First-principles data

At the PBEsol ΔSCF on r²SCAN+rVV10 geometries level, a C atom (bonded to 3 H and C; one of 2 alike) of intact adsorbed AlMe2(OiPr) on hydroxylated alpha-phase Al₂O₃ (0001) with 15.3 × 10¹⁴ bridging OH groups per cm² (surface concentration Γ = 0.73 nm⁻²) (remark: not checked against measurements) shows a C 1s core-level shift with respect to C bound to 3 H and one C in gas-phase dimethylaluminum isopropoxide (DMAI) of -1.37 eV.
At the r²SCAN+rVV10 with PBEsol's Born charges and ε∞ level, rutile-type TiO₂ with 4 substitutional F on the O sublattice and 1 vacancy on the Ti sublattice per 8-formula-unit cell (lowest arrangement found, stress-free, space group C2/m, the ideal rutile cell's axes a ≤ b, single domain at 0 K and fixed strain) (remark: this method missed its lab check; undoped rutile TiO2 comes out much too soft) shows a min. principal dielectric constant (static) of 49.2, an intermediate principal value of the static permittivity tensor of 59.7 and a largest principal static dielectric constant of 117.
At the RPBE-D3//r²SCAN+rVV10 level, SiMe3F adsorbed on amorphous HfO2 with 6.7 OH per nm² (coverage 0.84 × 10¹⁴ cm⁻², molecular state) (remark: not checked against measurements; one small patch, and a learned potential made the glass) shows an adsorption energy E_ads (negative = exothermic) of -0.72 eV.
According to scalar-relativistic r²SCAN, the isolated neutral Si–Ba diatomic system (lowest-lying state found, unrestricted orbitals) has a S² expectation value at an internuclear distance of 1.2 Å of 0.00, a S² expectation value at an internuclear distance of 1.3 Å of 0.00, a S² expectation value at an internuclear distance of 1.4 Å of 0.00, a S² expectation value at an internuclear distance of 1.5 Å of 0.00, a S² expectation value at an internuclear distance of 1.6 Å of 0.00 and a S² expectation value at an internuclear distance of 1.8 Å of 0.00.
At the ωB97M-V//ωB97X-D3(BJ) level, the gas-phase dissociation MoO2Cl(NEtMe)⁻ → MoO2(NEtMe)⁻ + Cl (remark: not checked against measurements; far from the other functionals) shows a dissociation energy D_0 of 4.40 eV.
At the HSE06-D3(BJ)//r²SCAN+rVV10 level, the etch reaction 1/2 Ga2O3(s) + 3 H(Me2amd)(g) → Ga(Me2amd)3(g) + 1.5 H2O(g) (Me2amd = N,N'-dimethylacetamidinate) of bulk Ga2O3 (C2/m) (remark: only r2SCAN+rVV10 has a lab check's verdict) shows an overall reaction energy per atom removed of 1.19 eV.
At the B3LYP-D4/C-PCM level, the third transition state in the aqueous cleavage of the Si-O bond of Si(OH)3-OSiH3 (a cluster model of SiO2) by water (6 further explicit waters, in pure water, associative path; at this point: Si-O breaks) shows a d(Si–O) for the bond to the leaving group of 2.188 Å and an abs(ν_imag) of 123 cm^-1.
At the HISS + transition-state theory with r²SCAN prefactors level, missing oxygen atom in amorphous In-Ga-Zn oxide with In, Ga and Zn in the atomic ratio 5:1:3 (sample #1, 168 atoms) (remark: a learned potential made the glass; not checked against measurements; a lower path may be missing) shows an activation energy for defect diffusion (charge +2, 100–400 °C) of 1.28 eV and an Arrhenius pre-exponential of the diffusivity as log10(D0 in cm²/s), q = +2, T = 100–400 °C of -2.9.
According to rev-vdW-DF2//r²SCAN+rVV10, the reaction HfCl4 → HfCl3* + Cl* at a full inhibitor layer of aniline (bound by aniline → C6H6N* + ½ H2; 2.6 per nm²) on clean Mo(110) (1.54 nm² of surface per supercell) (remark: not checked against measurements; an unconfirmed saddle; the inhibitors move aside, over an unknown barrier) has an apparent barrier (transition state vs. separated reactants) of 0.44 eV, a reaction barrier from the adsorbed state of 0.97 eV and a shift of the transition-state energy by the inhibitor, inhibited less uninhibited surface, each at its best site of 3.28 eV.
At the transition-state theory with Eckart tunneling on ωB97M-V//ωB97X-D3(BJ) level, the homogeneous gas-phase protolytic reaction between AlCl₃ and HCOOH producing Al(HCOO)Cl₂ and HCl (remark: this method missed its lab check on rates; overstated, as the saddle lies below the reactants) shows a log₁₀ reaction probability per collision (100 °C, high-pressure limit) of -0.7, a log₁₀ reaction probability per collision (200 °C, high-pressure limit) of -1.5, a log₁₀ reaction probability per collision (300 °C, high-pressure limit) of -2.0 and a log₁₀ reaction probability per collision (400 °C, high-pressure limit) of -2.3.
At the PBE0-D3(BJ) on r²SCAN+rVV10 geometries level, the reaction Si-H + NH3 → Si-NH2 + H2 of one molecule with one Si-H bond in Si₄₆N₃₂C₂₆H₂₈ model of a-SiCN:H at 21 at% H (for a single site chosen for its low-energy transition state, bond length 1.49 Å, the Si under attack bound to 1 H and 3 C and the departing H to 1 Si) (remark: barely checked against measurements; the glass is a bond-switching model; other bonds change too; this glass's gap and easiest reactions may be those of defects; probably about 0.2 eV too low, to judge by coupled cluster on molecules; the highest of 2 saddles) shows a transition-state energy relative to the gas-phase molecule and pristine glass of 0.80 eV and an activation energy relative to the molecule's lowest-energy state next to the bond of 1.24 eV.
At the RPBE//rev-vdW-DF2 level, *CH₂C(O)CHC(CH₂)O → *CH₂C(O)CHC(CH)O + *H over Ru(10-11) (remark: not checked against measurements) shows a reaction energy at infinite separation of the adsorbed species of 0.34 eV.